DFT results

HSE06-D3(BJ)//r2SCAN+rVV10 predicts that the reaction O-H* + HfCl4 → O-HfCl3* + HCl at a full inhibitor layer of 1,2,4-triazole (bound by triazole + OH* → C2H2N3* + H2O; 4.2 per nm²), less one molecule per cell, on amorphous HfO<sub>2</sub> with 6.7 OH per 100 Å² of surface (lateral cell area: 1.19 nm²) (remark: not checked against measurements; one patch of a glass that a learned potential made; other bonds change too) has an E(separated products) − E(separated reactants) of -0.68 eV.